DFT results

Task: estimate the rev-vdW-DF2 result for subsurface interstitial O under the Al/Ru-terminated RuAl(110) surface (the most weakly bound atom of an adsorbed layer of 5.3 O atoms/nm² (4 per cell), with the others left on the surface, most stable site up to 2.15 Å deep).
Answer: smallest of the three oxygen vibration frequencies in the rigid-lattice approximation 260 cm^-1, frequency ν of the second stiffest of the three localized O modes with the host held fixed 352 cm^-1 and highest of the three vibrational frequencies of O (host atoms fixed) 522 cm^-1

Q: What does ωB97M-V/SMD//B3LYP-D4 give for Ge–O bond cleavage in Ge(OH)₃-OSiH₃, a cluster model of oxidized SiGe, via acidic hydrolysis with H₃O⁺ in aqueous solution (no added explicit waters, c(etchant) = 1 mol dm⁻³, via an associative pathway) (remark: this method missed its lab check; the vibrations don't confirm a saddle; with so few waters the separated reactants lie too high, so the etchant seems too reactive)?
A: The Gibbs energy of the Ge–O cleavage transition state (TS2) at 25 °C measured from the reactants at infinite separation is 45.9 kJ mol⁻¹.